Computed values

At the r2SCAN level, Ti2VAuN (P4/mmm) shows a formation energy per atom of -1.05 eV per atom.
According to r2SCAN+U+rVV10, LiTl2MnCl5 (Cmc21, no. 36) has a paramagnetic Curie temperature θp of 0.28 K.
At the r2SCAN level, Ru5Al6Ge (Immm, no. 71) shows an imaginary dielectric function ε2 (interband only) at 0.5 eV of 23, an imaginary dielectric function ε2 (interband only) at 0.75 eV of 26, an imaginary dielectric function ε2 (interband only) at 1 eV of 25, an imaginary dielectric function ε2 (interband only) at 1.25 eV of 27, an imaginary dielectric function ε2 (interband only) at 1.5 eV of 26 and an imaginary dielectric function ε2 (interband only) at 2 eV of 22.
According to r2SCAN+rVV10, La2AuSe (Cmcm) has a formation energy per atom of -1.53 eV per atom.
According to r2SCAN+U, Ba2NiNbO6 (Fm-3m, no. 225) has a shear modulus of 69.3 GPa, an E-modulus of 178 GPa, a Poisson's ratio ν of 0.29, a density of 6.63 g/cc, a modulus of hydrostatic compression of 139 GPa and a universal elastic anisotropy index of 0.99.
At the r2SCAN level, Hf2CuAg3 (P4mm, no. 99) shows a Re εr at 633 nm wavelength of 4.2 and an imaginary dielectric function ε2(633 nm) of 24.
At the r2SCAN+rVV10 level, HgScBr3 (R-3, no. 148) shows a formation energy per atom of -1.47 eV per atom.
At the r2SCAN level, Ag2ZrSn (P4/mmm) shows an imaginary dielectric function ε2 (interband only) at 3 eV of 16 and an imaginary dielectric function ε2 (interband only) at 5 eV of 6.8.
According to HSE06, Cs3NaPu2O9 (P-3m1, no. 164) has a calculated electronic band gap of 2.72 eV.
According to r2SCAN+rVV10, Sb(SeO3)2 (R3, no. 146) has a Bader volume averaged over Sb sites of 12.0 Å³, a Bader volume averaged over Se sites of 15.5 Å³ and a Bader volume averaged over O sites of 15.0 Å³.
According to r2SCAN shifted to the HSE06 gap, SrGe(BO3)2 (R-3, no. 148) has an optical absorption edge at 1 μm⁻¹ (direct transitions only) of 6.84 eV, a calculated optical absorption onset relative to Eg of 0.34 eV, an optical absorption edge at 10 μm⁻¹ (direct transitions only) of 7.07 eV, an α_direct at λ = 589 nm of 0.00 per μm and a limiting efficiency of a 0.5-micrometre-thick solar cell based on the direct absorption spectrum of 0.0 %.
At the r2SCAN level, KEr2CuSe4 (Cmcm) shows a minimum copper–selenium bond distance d_min of 2.43 Å, a minimum erbium–selenium bond distance d_min of 2.80 Å and a minimum potassium–selenium bond distance d_min of 3.19 Å.